Simulation summary

formula; case; method; remark; result
Si(100)-(2×1):Cl with one Cl on each dimer atom; etch step (*Si)2(*SiCl)Si• + SF4(g) → (*Si)2(*SiCl)SiF + SF3(g) (the dangling bond taking F from SF4), cell area 1.18 nm²; transition-state theory on RPBE//r2SCAN+rVV10; "r2SCAN+rVV10 missed its lab check on barriers; semilocal DFT tends to lower or remove radicals' barriers"; "log10 of the pseudo-first-order rate constant in s⁻¹ per free site, from the gas at 1 Torr and 25 °C -6.0; log10 of the pseudo-first-order rate constant in s⁻¹ per free site, from the gas at 1 Torr and 250 °C -2.5; log10 of the pseudo-first-order rate constant in s⁻¹ per free site, from the gas at 1 Torr and 600 °C -0.5"
α-cristobalite SiO2(101) at a surface fluorine density of 4.9 nm⁻²; ligand transfer F* + SiCl(CH3)3 → Cl* + SiF(CH3)3, which hands Cl to a top Si atom (originally bonded to 3 O and 1 F), cell area 1.63 nm²; transition-state theory on rev-vdW-DF2//r2SCAN+rVV10; r2SCAN+rVV10 missed its lab check on barriers; "log10 of the pseudo-first-order rate constant in s⁻¹ per free site, from the gas at 1 Torr and 150 °C -18.0; log10 of the pseudo-first-order rate constant in s⁻¹ per free site, from the gas at 1 Torr and 250 °C -14.5; log10 of the pseudo-first-order rate constant in s⁻¹ per free site, from the gas at 1 Torr and 350 °C -12.1; common logarithm of the elementary-step rate constant in s⁻¹ at 150 °C, referenced to the adsorbed state -10.3; common logarithm of the elementary-step rate constant in s⁻¹ at 250 °C, referenced to the adsorbed state -6.2; common logarithm of the elementary-step rate constant in s⁻¹ at 350 °C, referenced to the adsorbed state -3.4"